First-principles data

HSE06 ΔSCF predicts that an O atom (bonded to 1 Al at 1.75 Å and 2 Hf at 2.01 to 2.56 Å; 3.1 Å from the defect's centre; 1.3 Å into the amorphous Al2O3 from the interface) at an O vacancy (charge 0; 0.5 Å into the amorphous Al2O3 from the interface) in a stack of amorphous HfO2/amorphous Al2O3 heterostructure (remark: atoms' shifts narrowly missed their lab check; one small model of the interface; the band offset between the layers probably has the wrong sign) has an O 1s binding energy shift relative to the average inside the defect-free amorphous HfO2 of 0.07 eV. PBEsol ΔSCF on r2SCAN geometries predicts that an added O atom (bonded to 6 W at 1.95 to 2.63 Å; 3.3 Å into the electrode from the electrode's outer plane) at interstitial O (3.3 Å into the electrode from the electrode's outer plane) in a stack of amorphous Al2O3 sandwiched between W(110) electrodes with 6.2 additional O atoms/nm² (remark: atoms' shifts narrowly missed their lab check; one small model of the interface; the stack has a lower, rebuilt form; the shift's zero is unsure by a few tenths of an eV; includes this model's interface dipole) has an O 1s binding energy shift with respect to the average in defect-free amorphous Al2O3 at 3–5.5 Å from the metal of 0.29 eV, a frozen-orbital (initial-state) contribution to the O 1s BE shift relative to the mean line of defect-free amorphous Al2O3 at 3–5.5 Å from the metal of 2.12 eV and a final-state (screening) contribution to the O 1s binding-energy shift with respect to the mean peak position 3–5.5 Å from the metal in amorphous Al2O3 without the defect of -1.83 eV. r2SCAN ΔSCF gives an O atom (neighbours Zn at 1.88 Å (which has 3 O), Zn at 2.00 Å (4 O), Zn at 2.03 Å (4 O), Zn at 2.06 Å (5 O)) in low-density a-InGaZnO4 model with ρ = 5.24 g·cm⁻³ (quenched sample no. 5, free of defects) (remark: not checked against measurements; a learned potential made the glass) an O 1s chemical shift in binding energy, referenced to the average of all O sites in the defect-free film of 0.21 eV. r2SCAN ΔSCF predicts that an O atom (of a hydroxyl; neighbours Zn at 2.07 Å (which has 4 O), In at 2.16 Å (5 O), In at 2.20 Å (6 O); H at 0.966 Å; 0.97 Å from the defect) at interstitial H (charge +1; as a hydroxyl; nearest metals Zn at 2.5 Å, Zn at 2.6 Å, In at 2.6 Å, In at 2.6 Å and Zn at 2.8 Å) in amorphous In-Zn oxide (In:Zn = 1:2) (remark: a learned potential made the glass; without the cell's charged background, about 0.2 eV higher per unit of positive charge) has an O 1s chemical shift in binding energy, referenced to the average of all O sites in the defect-free film of 2.34 eV.